First-principles data

compound & symmetry & case & theory & remark & result \\
\hline
monoclinic ZrO2 & P21/c & interstitial Mn, with the pure elements as reservoirs & hybrid DFT (HSE06) & a lower state may be missing; a hybrid suits this metal reservoir poorly; not checked against measurements & formation energy ΔE_f with the Fermi level at the center of the bandgap 0.06 eV; energetically most favorable charge state, Fermi level halfway between VBM and CBM 2 e; ΔE_f(q = +4) with the Fermi energy at the VBM -7.87 eV; ΔE_f(q = +3) with the Fermi energy at the VBM -7.53 eV; ΔE_f(q = +2) with the Fermi energy at the VBM -5.21 eV; ΔE_f(q = +1) with the Fermi energy at the VBM -1.18 eV \\
CuAu-ordered Ga₀.₅Al₀.₅As & - & B substitutional on As (B(As)), an ordered alloy, with the pure elements as reservoirs & rev-vdW-DF2 with HSE06 band edges & not checked against measurements & formation energy ΔE_f with the Fermi level at the center of the bandgap 2.25 eV; energetically most favorable charge state, Fermi level halfway between VBM and CBM -2 e \\
alpha-Al₂O₃ & - & Co substitutional on Al (Co(Al)), with the pure elements as reservoirs & r²SCAN with HSE06 band edges & not checked against measurements & formation energy ΔE_f with the Fermi level at the center of the bandgap 5.11 eV; energetically most favorable charge state, Fermi level halfway between VBM and CBM -1 e \\
bixbyite In2O3 & Ia-3 & Se on O's site, with the pure elements as reservoirs & r²SCAN with HSE06 band edges & not checked against measurements & formation energy ΔE_f with the Fermi level at the center of the bandgap 3.69 eV; energetically most favorable charge state, Fermi level halfway between VBM and CBM 2 e \\